Simulation summary

| formula | symmetry | system | functional | ²⁷Al nuclear quadrupole coupling constant (NQCC) [MHz] | site spin magnetisation (Voronoi-cell integration) [electrons] |
|---|---|---|---|---|---|
| α-Al2O3 | R-3c | Ga on Al's site next to a vacancy of Al, charge -1, spin 1, about C1 symmetry, nucleus: Al with 6 O at 1.83 to 1.96 Å, 1.87 Å from the atom with the most spin | PBEsol on HSE06 geometries | -1.82 | -0.004 |
| wurtzite AlN | No. 186 | zinc-for-aluminum substitution, charge +1, spin 1, about Cs symmetry, nucleus: Al with 4 N at 1.87 to 1.91 Å, 1.91 Å from the atom with the most spin, mean of 3 alike | r2SCAN on HSE06 geometries | 4.16 | -0.002 |